First-principles data

Task: estimate the r2SCAN+rVV10 result for NbS2BrCl [P-1].
Answer: ΔEf -1.15 eV atom⁻¹

Task: estimate the r2SCAN result for CoNiSb2 [P-3m1].
Answer: ΔEf -0.13 eV atom⁻¹

Task: estimate the r2SCAN result for Nb4ZnGaC2 [P-6m2].
Answer: calculated band-gap energy 0.00 eV

Task: estimate the HSE06 result for MoPbCa2O6 [Pc].
Answer: calculated band-gap energy 3.14 eV

Q: What does r2SCAN give for Cr3TaH8 [Pm-3m] (no spin)?
A: The ΔEf is 0.06 eV atom⁻¹.

Q: What does r2SCAN give for RhLu2La [P4/mmm]?
A: The cell volume per atom is 25.9 Å³ per atom.

Task: estimate the r2SCAN+rVV10 result for Li2Si2O5 [Ccc2] (remark: without LO-TO splitting).
Answer: maximum zone-center phonon frequency (no LO-TO splitting) 1179 cm^-1

Q: What does G0W0 from r2SCAN, before the exciton give for CsAuO2H2 [P1]?
A: The calculated G0W0 band gap without excitonic effects is 6.15 eV.

Task: estimate the r2SCAN result for YIn2 [Cmmm].
Answer: ρ(300 K) for 8 nm × 8 nm wire from r2SCAN 35.9 μΩ-cm

Q: What does r2SCAN+rVV10 give for ZrTl4S4 [P-1]?
A: The static k value is 27.2.

Task: estimate the HSE06 result for Ga2AlN3 [Cmc21].
Answer: ΔEf -0.88 eV atom⁻¹

Task: estimate the r2SCAN result for PbLa3BiO8S3 [Cc].
Answer: calculated band-gap energy 1.19 eV

Task: estimate the PBEsol, Reuss's bound at 300 K result for CaAu2Si2 [I4/mmm].
Answer: PBEsol-calculated K_Reuss at 300 K 98 GPa

Q: What does r2SCAN give for BaSrZn2O4 [Amm2]?
A: The D_calc is 5.95 g/cm³, the E_hull (compound itself excluded from the hull) is 15 meV per atom and the cohesive energy of the solid is 4.54 eV atom⁻¹.

Task: estimate the r2SCAN result for NiEr2Ge6 [Amm2] (remark: 4f moments left out).
Answer: net magnetic moment μ 0.00 μB per atom

Q: What does r2SCAN+rVV10 give for KNaP2O6 [P1]?
A: The cell volume per atom is 14.2 Å³ per atom.

Q: What does Boltzmann equation in PET-MAD, on a structure that the potential relaxed and DFT didn't give for LiK2SbTe3 [P213] (temperature: 300)?
A: The ratio of coherences' conductivity κC to total lattice thermal conductivity at 300 K (Boltzmann equation, machine-learned force field) is 22 %, the four-phonon scattering fraction for heat-carrying phonons at 300 K (BTE, MLIP) is 10 % and the κ-weighted median phonon MFP (MLIP, BTE, 300 K) is 14.2 nm.

Q: What does r2SCAN give for ScRh3B2 [P6/mmm]?
A: The D_calc is 8.28 g/cm³, the E_hull (compound itself excluded from the hull) is 21 meV per atom, the cohesive energy of the solid is 6.17 eV atom⁻¹ and the total DOS at the Fermi energy is 0.37 per eV per atom.

Q: What does PBEsol give for GaMg3N [Pm-3m]?
A: The Allen–Dynes logarithmic average frequency is 22.7 meV and the twice the first moment of the Eliashberg function α²F(ω) is 302 meV².

Task: estimate the r2SCAN result for Na2SiS3 [Cmc21].
Answer: ion-clamped dielectric constant 3.52, frequency of the lowest Γ-point optical mode 73 cm^-1, highest zone-centre vibrational frequency including the LO shift 619 cm^-1 and average frequency of the IR-active modes 187 cm^-1

Task: estimate the r2SCAN+rVV10 result for Be2LiF5 [Ccc2].
Answer: cell volume per atom 17.3 Å³ per atom

Q: What does r2SCAN give for TcYGeSi [Cmcm]?
A: The cell volume per atom is 18.7 Å³ per atom.

Q: What does r2SCAN+rVV10 give for Al2GaAsS3 [Pmm2]?
A: The calculated band-gap energy is 2.23 eV.

Task: estimate the PBE result for LiScRhSn [F-43m].
Answer: D_calc 6.67 g/cm³, E_hull (compound itself excluded from the hull) -15 meV per atom, cohesive energy of the solid 4.40 eV atom⁻¹ and total DOS at the Fermi energy 0.72 per eV per atom